First-principles data

Within DD-RSH-CAM with spin-orbit coupling, Na5GaGe2 [P2_1/m] is found to have a calculated minimum direct energy gap less the fundamental gap with the dielectric-dependent range-separated hybrid DD-RSH-CAM of 0.60 eV. Within DD-RSH-CAM with spin-orbit coupling, RbMoSbO6 [Ima2] is found to have a calculated minimum direct energy gap less the fundamental gap with the dielectric-dependent range-separated hybrid DD-RSH-CAM of 0.02 eV. Ag2HgSiS4 [I-42m] was studied in DD-RSH-CAM with spin-orbit coupling, where its calculated minimum direct energy gap less the fundamental gap with the dielectric-dependent range-separated hybrid DD-RSH-CAM equals 0.20 eV. h-YInO3 was studied in DD-RSH-CAM with spin-orbit coupling, where its calculated minimum direct energy gap less the fundamental gap with the dielectric-dependent range-separated hybrid DD-RSH-CAM equals 0.30 eV. Sr2GeO4 [P2_1/c] was studied in DD-RSH-CAM with spin-orbit coupling, where its calculated minimum direct energy gap less the fundamental gap with the dielectric-dependent range-separated hybrid DD-RSH-CAM equals 0.00 eV. zinc-blende CdS was studied in DD-RSH-CAM with spin-orbit coupling, where its calculated minimum direct energy gap less the fundamental gap with the dielectric-dependent range-separated hybrid DD-RSH-CAM equals 0.00 eV. Within DD-RSH-CAM with spin-orbit coupling, CuCdAlTe3 [Cm] is found to have a calculated minimum direct energy gap less the fundamental gap with the dielectric-dependent range-separated hybrid DD-RSH-CAM of 0.00 eV. Within DD-RSH-CAM with spin-orbit coupling, Cd4TeSeS2 [I-42m] is found to have a calculated minimum direct energy gap less the fundamental gap with the dielectric-dependent range-separated hybrid DD-RSH-CAM of 0.00 eV.